| crystal | symmetry | method | remark | net magnetic moment μ [Bohr magnetons per atom] |
|---|---|---|---|---|
| monoclinic Be₁₃C₅N₂ | C2, No. 5 | r²SCANh | - | 0.00 |
| monoclinic Ag₂HgGeSe₂S₂ | Pc, No. 7 | r²SCAN | - | 0.00 |
| trigonal Sc₆Hf₂CrC₈ | P3̄1m, No. 162 | r²SCAN | - | 0.00 |
| orthorhombic dysprosium orthoaluminate | - | r²SCAN+rVV10 | 4f moments left out | 0.00 |